Computed values

| Compound | System | Theory | Result |
|---|---|---|---|
| substitutional Ir at the Ti site 4.2 Å below the Al-terminated γ-TiAl(110) surface | indices of the four-atom cell | rev-vdW-DF2 | height of Ir relative to the top atomic plane of the clean surface -4.09 Å; shift of Ir from its lattice site 0.12 Å; r(Ir–nearest Ti) 2.70 Å; r(Ir–nearest Al) 2.71 Å; Bader charge of the iridium atom -2.87 e; maximum atomic displacement d_max in the host 0.12 Å |
| Ir in place of one Ru atom 2.1 Å below the Al/Ru-terminated RuAl(110) surface | - | rev-vdW-DF2 | height of Ir relative to the top atomic plane of the clean surface -2.13 Å; shift of Ir from its lattice site 0.01 Å; r(Ir–nearest Al) 2.59 Å; r(Ir–nearest Ru) 2.98 Å; Bader charge of the iridium atom -2.32 e; maximum atomic displacement d_max in the host 0.02 Å |